First-principles data

* Mg6PAs3 [R-3m]: SevenNet-0 (machine-learned potential) average volume per atom 24 A^3/atom
* BaPSe3 [P21/c], lattice parameters set to BaPS3 values: HSE06@PBE theoretical band gap 2.9 eV
* CdSrF4 [P4/mmm]: DFT-PBE ρ_calc 5.005 g/cm^3, mean nearest-neighbour (NN) spacing 2.433 angstrom, a-axis lattice constant 4.010 angstrom, c lattice constant 5.694 angstrom, mean distance between the cadmium site and the 8 closest atoms 2.420 angstrom
* NiPtCoMn [Pmm2], +0.5% (100) biaxial strain: TPSS magnetization M 1.5 Bohr magnetons per atom
* BaCaTi2O6 [P4/mmm], -0.8% uniaxial strain along [110]: DFT (r2SCAN) average volume per atom 12 A^3/atom
* Al2PAs [R3m], biaxially strained by +3% in the (0001) plane, cell otherwise fixed: DFT-PBEsol lowest zone-center optical phonon frequency (negative if imaginary) 90.54 1/cm, one-third of the trace of the high-frequency dielectric tensor 9.172
* PdLu4Ge8 [Pmm2], under 10 GPa pressure: DFT-PBEsol longest Pd–X distance (X = first-shell neighbor) 2.472 angstrom, volume strain εV -8.767 %
* aluminium tantalate [Cmmm]: PET-OMAD-S (machine-learned potential) lowest zone-center optical phonon frequency (negative if imaginary) 117.9 1/cm
* P [Cmce]: PBE+D3(BJ) DOS within ~0.4 eV of EF 0.082 states/eV per atom
* SnGe2Si2 [R3m], under 1 GPa pressure: DFT-PBE a-axis lattice constant 4.099 angstrom, c lattice constant 50.19 angstrom, ρ_calc 4.367 g/cm^3, mean nearest-neighbour (NN) spacing 2.454 angstrom, shortest Ge nearest-neighbour distance 2.408 angstrom, longest Ge–X distance (X = first-shell neighbor) 2.671 angstrom
* Ga3InO6 [Cm], +4.5% (001) biaxial strain: SevenNet-0 (machine-learned potential) total energy per atom referenced to zero strain 37.66 meV atom⁻¹, mean in-plane normal stress in the tension-positive convention 10.74 GPa
* TiGe3O8 [Cmmm]: DFT-PBEsol lowest zone-center optical phonon frequency (negative if imaginary) 119.0 1/cm, one-third of the trace of the high-frequency dielectric tensor 5.211